Compound; Space group; System; Theory; Remark; Result; experimental value
Sn3TiS7Se; R3m; -; LAK; doubtful: it includes the strain energy of another functional's geometry; formation energy -0.69 eV/atom; -
La5InSe4; I4/m; -; r2SCAN meta-GGA; -; "lattice constant a 9.834 Å; lattice constant c 6.194 Å; density 6.238 g/cm³; mean distance to the nearest neighbour 3.075 Å; shortest distance from La to its first shell of neighbours 3.070 Å; longest distance from La to its first shell of neighbours 3.167 Å"; -
NCl; P-1; -; rev-vdW-DF2; -; formation energy -0.11 eV/atom; -
MgInSnPb; P4mm; -; SevenNet-l3i5 (machine-learned potential); doubtful: it relaxed to a cell whose proportions differ from the given one's by over 8%; lowest optical phonon at the zone centre (negative if imaginary) 28.49 cm⁻¹; -
PtTi3S8; R-3m; under an applied pressure of 3 GPa; DFT-LDA; doubtful: the gap is so narrow that the bands may be crossed or inverted; calculated band gap 0.05 eV; -
Zn2Ag2Sr3P4; P-3m1; +1.2% isotropic strain within the (10-10) plane; DFT (PBEsol); -; "density of states within about 0.4 eV of the Fermi level 0.111 states/eV per atom; energy relative to the unstrained cell 2.203 meV/atom; mean in-plane stress, positive in tension 1.444 GPa"; -
Ga3InSb2As2; P3m1; -; AM05; -; volume 27.7 Å³/atom; -
PtRh5; Cmmm; -; SevenNet-0 (machine-learned potential); without LO-TO splitting; highest zone-center phonon frequency 205 cm-1; -
Cr2CuSe4; Fd-3m; under uniaxial strain of -2.25% in the [111] direction, other dimensions fixed; DFT (PBEsol); -; "density of states within about 0.4 eV of the Fermi level 0.340 states/eV per atom; spin polarisation near the Fermi level 66.81 %; largest spin moment on one atom 2.734 μB; energy relative to the unstrained cell 4.216 meV/atom; uniaxial stress, positive in tension -3.073 GPa"; unstrained Cr2CuSe4 (spinel, Fd-3m): ordered moment 2.3179 μB (for Cr, 298 K, B site)
AgGa5SeS7; R3m; -; HSE06 hybrid DFT; -; formation energy -0.59 eV/atom; -
CoLa2MgO6; R-3; under uniaxial strain of +1.6% in the [0001] direction, other dimensions fixed; optB86b-vdW; -; "density of states within about 0.2 eV of the Fermi level 0.571 states/eV per atom; spin polarisation near the Fermi level -99.80 %; largest spin moment on one atom 0.738 μB"; -
Pd2GeS6; C2/m; -; TM; -; calculated smallest direct gap 0.885 eV; -